{"compound": "La2CuRhO6", "space_group": "R-3", "method": "HSE06 hybrid DFT", "sizes of the largest moments within atomic spheres (Cu) [μB]": 0.98, "sizes of the largest moments within atomic spheres (Rh) [μB]": 0.19, "sizes of the largest moments within atomic spheres (O) [μB]": 0.14}
{"compound": "WMo3Se2S6", "space_group": "P3m1", "method": "r2SCAN + SOC", "valence spin splitting [meV]": 0.00, "conduction spin splitting [meV]": 3}
{"compound": "LaYMn2Si2C", "space_group": "Cm, #8", "method": "r2SCAN meta-GGA", "electrons per atom (filled shells, La 5d)": 2.3, "electrons per atom (filled shells, La 4f)": 0.2, "band centre from the Fermi level (filled shells, La 4f) [eV]": -1.93, "electrons per atom (filled shells, Y 4d)": 2.0, "electrons per atom (filled shells, Mn 3d)": 5.6, "band centre from the Fermi level (filled shells, Mn 3d) [eV]": -2.74}
{"compound": "LaNi5Ge3", "space_group": "Cmcm, #63", "method": "r2SCAN meta-GGA", "interband ε2 (0.5 eV)": 78, "interband ε2 (0.75 eV)": 53, "interband ε2 (1 eV)": 40, "interband ε2 (1.25 eV)": 30, "interband ε2 (1.5 eV)": 25, "interband ε2 (2 eV)": 17}
{"compound": "Ba2Pd4GaSn", "space_group": "P-3m1, #164", "method": "r2SCAN meta-GGA", "reflectance (450 nm) [%]": 44, "reflectance (550 nm) [%]": 46, "reflectance (633 nm) [%]": 47, "reflectance (650 nm) [%]": 50}
{"compound": "BaMgIrSi", "space_group": "P4/nmm, #129", "method": "r2SCAN meta-GGA", "formation energy [eV per atom]": -0.55}
{"compound": "K6H4S", "space_group": "Cmcm, #63", "method": "r2SCAN+rVV10", "energy above hull [meV/atom]": 34, "cohesive energy [eV/atom]": 2.17, "density [g/cm³]": 1.64}
{"compound": "La5AuIn4", "space_group": "P4/mmm, #123", "method": "r2SCAN meta-GGA", "mean Bader basin volume (La) [Å³]": 25.6, "mean Bader basin volume (Au) [Å³]": 31.0, "mean Bader basin volume (In) [Å³]": 35.5}
{"compound": "stannite CZGeS", "method": "r2SCAN meta-GGA", "distance to the next valence band [eV]": 0.00}
{"compound": "CaLaZn4", "space_group": "F-43m, #216", "method": "r2SCAN meta-GGA", "states at the Fermi level [per eV per atom]": 0.43}
{"compound": "SrGa4Sn4", "space_group": "P42/nmc", "method": "r2SCAN meta-GGA", "volume [Å³ per atom]": 24.9}
{"compound": "Tl2SrTe2", "space_group": "R-3m", "method": "r2SCAN+rVV10", "nearest neighbours (Tl–Te) [Å]": 3.22, "nearest neighbours (Sr–Te) [Å]": 3.33}